First-principles data

Compound & Space group & System & Method & Remark & Reorganization energy in charge state +2, from the optimized geometry of charge state +1 [eV] & Huang–Rhys factor in charge state +2, starting from the geometry of charge state +1 & Effective phonon frequency ħΩ for charge state +2 in the +2/+1 configuration coordinate diagram [meV] & Effective phonon frequency ħΩ for charge state +1 in the +2/+1 configuration coordinate diagram [meV] & FWHM at 0 K of the luminescence from hole capture by a centre of charge +1 [eV] \\
\hline
4H-SiC & P6₃mc, No. 186 & phosphorus–phosphorus defect pair (P_Si–P_C), on the hexagonal site of C and the quasi-cubic site of Si, net spin 0 μB at charge +2 and 1 μB at charge +1 & r²SCAN & one charge is never the lowest (negative U); the pair isn't bound at some charges; such values missed their lab check & 0.70 & 12 & 53 & 41 & 0.51 \\